Calculated properties

crystal & space group & theory & remark & mixing enthalpy with respect to P3m1 ScGe2InTe5 and P3m1 ScGe2GaTe5 [meV/atom] \\
\hline
ordered ScGe2In0.5Ga0.5Te5 & P3m1, #156 & rVV10 & doubtful: the cell and its end members may not have kept one structure & 1.856 \\